At the PBEsol level, S₃Se₂Zn₅ in R3m shows a volume of 20.4 Å3/atom.